DFT results

Within rev-vdW-DF2//r²SCAN+rVV10, the removal of one surface atom as PdF2(g) on initially clean Pd(111) after adsorption of 5.1 F atoms per nm² (0.79 nm² cell) (remark: not checked against measurements; an upper bound; its electronic state is in doubt; r2SCAN+rVV10's magnetism here may be an artefact) is found to have an energy of removal at the most favourable site found, using surface ligands where any are needed of 3.93 eV.

Within RPBE//r²SCAN+rVV10, the removal of one surface atom as Ge(g) on O-covered buckled-dimer Si0.5Ge0.5(100)-p(2×2) (9.8 O per nm², starting from the bare surface) (1.23 nm² cell) (remark: not checked against measurements; a rebuilt layer, which a real surface needn't reach; an upper bound; one random arrangement of the alloy) is found to have an energy of removal at the most favourable site found, using surface ligands where any are needed of 5.63 eV.

The removal of one surface atom as Co(g) on initially bare CoSi2(111), ending in a Si-Co-Si trilayer, after adsorbing 3.6 S per nm² (1.10 nm² cell) was studied in RPBE//r²SCAN+rVV10 (remark: not checked against measurements; a rebuilt layer, which a real surface needn't reach; an upper bound), where its energy of removal at the most favourable site found, using surface ligands where any are needed equals 5.05 eV.

Within rev-vdW-DF2//r²SCAN+rVV10, the removal of one surface atom as GeCl2(g) on initially bare Ge(100), with buckled dimers (p(2×2)), after adsorbing 7.8 Cl per nm² (1.28 nm² cell) (remark: not checked against measurements; a rebuilt layer, which a real surface needn't reach; an upper bound) is found to have an energy of removal at the most favourable site found, using surface ligands where any are needed of 0.65 eV.